Formula & Space group & Method & Result \\
\hline
Rb2Sr(SeO4)2 & R-3m & HSE06 & calculated band gap 6.07 eV \\
trigonal lithium gallium thorium chloride LiGaThCl$_6$ & P$\bar{3}$1c & r²SCAN+rVV10 shifted to the HSE06 gap & refractive index at 589 nm (across c) 1.87; refractive index at 589 nm (along c) 1.86 \\